DFT results

At the r2SCAN with HSE06 band edges level, a vacancy on the oxygen sublattice in NaLi3SiO4 (space group I4_1/a) (at (0.1, 0.41, 0.45), Wyckoff 16f, defect E_form minimized over allowed chemical potentials) (remark: further charges may be stable) shows a formation energy with Fermi level at valence band top (charge +2) of -6.14 eV and a formation energy with Fermi level at valence band top (charge 0) of 0.98 eV.

At the r2SCAN with HSE06 band edges level, carbon incorporated on the oxygen sublattice in Lu3B5O12 (space group Pmna) (at (0.25, 0.66, 0.25), Wyckoff 4g, synthesis conditions most conducive to this defect) (remark: further charges may be stable) shows a formation energy with Fermi level at valence band top (charge +4) of -3.15 eV and a formation energy with Fermi level at valence band top (charge +3) of -1.24 eV.

According to r2SCAN with HSE06 band edges, a potassium-on-magnesium antisite defect in benitoite-type KMgP3O9 (at the allowed chemical potentials that minimize its formation energy) (remark: further charges may be stable) has a formation energy with Fermi level at valence band top (charge 0) of 2.33 eV and a formation energy with Fermi level at valence band top (charge -1) of 4.03 eV.

According to r2SCAN with HSE06 band edges, niobium incorporated on the zirconium sublattice in lakargiite (calcium zirconate) (at the allowed chemical potentials that minimize its formation energy) (remark: further charges may be stable) has a formation energy with Fermi level at valence band top (charge +1) of -3.97 eV, a formation energy with Fermi level at valence band top (charge 0) of 0.64 eV, a formation energy with Fermi level at valence band top (charge -1) of 5.56 eV and a formation energy with Fermi level at valence band top (charge -2) of 10.94 eV.

According to r2SCAN with HSE06 band edges, interstitial O in β-MgMoO4 (space group C2/m) (in the growth that favours it most) (remark: further charges may be stable) has a formation energy with Fermi level at valence band top (charge +2) of 0.57 eV and a formation energy with Fermi level at valence band top (charge +1) of 0.89 eV.

At the r2SCAN with HSE06 band edges level, a vacancy on the tungsten sublattice in tungsten trioxide (space group Pbcn) (at the allowed chemical potentials that minimize its formation energy) (remark: further charges may be stable) shows a formation energy with Fermi level at valence band top (charge +2) of 4.70 eV, a formation energy with Fermi level at valence band top (charge +1) of 6.20 eV, a formation energy with Fermi level at valence band top (charge 0) of 7.79 eV, a formation energy with Fermi level at valence band top (charge -1) of 9.37 eV and a formation energy with Fermi level at valence band top (charge -2) of 11.21 eV.

According to r2SCAN+rVV10 with HSE06 band edges, a vacancy on the tellurium sublattice in TeSe2 (space group R-3m) (at the allowed chemical potentials that minimize its formation energy) (remark: further charges may be stable) has a formation energy with Fermi level at valence band top (charge +4) of 0.57 eV.

At the r2SCAN+rVV10 with HSE06 band edges level, H vacancy in C16H14N4O6 (space group P21/c) (site 4e at 0.29 0.14 0.99, in equilibrium with the phases into which the crystal would decompose) (remark: further charges may be stable) shows a formation energy with Fermi level at valence band top (charge +1) of 2.89 eV and a formation energy with Fermi level at valence band top (charge -1) of 3.12 eV.